Calculated properties

compound; symmetry; case; method; remark; result
Y8C2BiPb3; Amm2, No. 38; -; DFT-LDA; doubtful: it includes the strain energy of another functional's geometry; E_f -0.7 eV per atom
Hf2TaSe6; R-3, No. 148; -; HSE06+D3(BJ); -; calculated bandgap energy 0.0 eV
RuCu3Al8; C222; +3.6% biaxial strain in the (010) plane, other dimensions held; r2SCAN meta-GGA; -; "mean nearest-neighbour distance 2.568 angstrom; shortest Cu–X distance (X in the first shell) 2.539 angstrom; d_max from Cu to its first coordination shell 2.699 angstrom"
UNI; P4/nmm, No. 129; -; DFT-LDA; doubtful; "mean density of states in a window of roughly ±0.2 eV centred on EF 1.922 states/eV per atom; spin polarization near the Fermi level 99.82 %"
RbTl2TaSe4; I-42m, No. 121; -; GGA-PBEsol; -; elastic Debye temperature θD 99.09 K
Hf2ZrTiO8; P-42m; +0.5% biaxial strain in the (001) plane; r2SCAN meta-GGA; -; mean atomic volume 11 A^3/atom
B6P; R-3m, No. 166; -; GGA-PBEsol; -; mean atomic volume 9 A^3/atom
CoPt2Ni8; C2/m, No. 12; -; GGA-PBEsol; -; "lattice parameter a 12.80 angstrom; b-axis lattice constant 3.582 angstrom; cell parameter along the c axis 5.664 angstrom; D_calc 12.22 g/cm^3; mean nearest-neighbour distance 2.439 angstrom; conventional unit-cell parameter β 106.1 degrees"